GGA-PBEsol run on VNiSi (space group Imma) finished: density of states N(E) averaged over approximately EF ± 0.2 eV = 0.805 states/eV per atom, modulus of rigidity (Hill average) = 143.5 GPa, Young's modulus (Voigt–Reuss–Hill average) = 355.9 GPa, direction-averaged Drude plasma frequency = 3.124 eV, direction-averaged ρλ = 13.33 10⁻¹⁶ Ω m², ν (Hill average) = 0.240
r²SCAN run on ZrWB4 (space group Immm) finished: density of states N(E) averaged over approximately EF ± 0.2 eV = 0.257 states/eV per atom, modulus of rigidity (Hill average) = 213.4 GPa, Young's modulus (Voigt–Reuss–Hill average) = 513.5 GPa, ν (Hill average) = 0.203, polycrystalline P-wave velocity = 7.814 km/s, polycrystalline transverse sound velocity = 4.770 km/s
GGA-PBEsol run on MgTa2Sn (space group P4/mmm) finished: density of states N(E) averaged over approximately EF ± 0.2 eV = 0.404 states/eV per atom, mean Fermi speed = 4.601 10⁵ m/s, second-order elastic constant C11 = 166.7 GPa, second-order elastic constant C12 = 176.2 GPa, second-order elastic constant C13 = 86.31 GPa, second-order elastic constant C33 = 216.2 GPa
r²SCAN run on Fe5Ni (space group P4/mmm), -3% uniaxial strain along [001] (remark: not the ground state) finished: density of states N(E) averaged over approximately EF ± 0.2 eV = 0.750 states/eV per atom, spin polarization P close to the Fermi level = -64.20 %, largest on-site spin moment = 2.895 μB, strain energy Es = 5.419 meV per atom, longitudinal stress in uniaxial tension (+) or compression (−) = -4.248 GPa
AM05 run on C49-titanium disilicide finished: density of states N(E) averaged over approximately EF ± 0.2 eV = 0.261 states/eV per atom
vdW-DF3-opt2 run on InGaTe (space group P3m1), +2% uniaxial strain along [0001], other dimensions held finished: density of states N(E) averaged over approximately EF ± 0.2 eV = 0.267 states/eV per atom, mean Fermi speed = 7.415 10⁵ m/s
mBEEF run on LiRu2Si (space group Fm-3m) finished: density of states N(E) averaged over approximately EF ± 0.2 eV = 0.916 states/eV per atom, mean Fermi speed = 5.530 10⁵ m/s
HSEsol run on InScCu2O2Te2 (space group P4mm) finished: density of states N(E) averaged over approximately EF ± 0.2 eV = 0.195 states/eV per atom